Calculated properties

At the r2SCAN on HSE06 geometries level, F on N's site next to a vacancy of Ga in wurtzite GaN in P63mc (charge +2, spin 3/2, about Cs symmetry, nucleus: Ga with 4 N at 1.93 to 1.94 Å, 1.94 Å from the atom with the most spin, mean of 2 alike) (remark: a state with opposed spins is lower; the ground state is unsure; the isotropic part lacks core polarization; in a test radical the isotropic part was over 25% off the all-electron value) shows an isotropic ⁶⁹Ga hyperfine coupling a of -35.3 MHz and an axial ⁶⁹Ga hyperfine coupling b (A∥ = a + 2b) of 1.13 MHz.
At the r2SCAN on HSE06 geometries level, P_Ga in cubic GaAs (charge +1, spin 1/2, about C3v symmetry, nucleus: Ga with 4 As at 2.45 to 2.46 Å, 6.16 Å from the atom with the most spin, mean of 6 alike) (remark: the isotropic part lacks core polarization; in a test radical the isotropic part was over 25% off the all-electron value) shows an isotropic ⁶⁹Ga hyperfine coupling a of 48.8 MHz and an axial ⁶⁹Ga hyperfine coupling b (A∥ = a + 2b) of 1.51 MHz.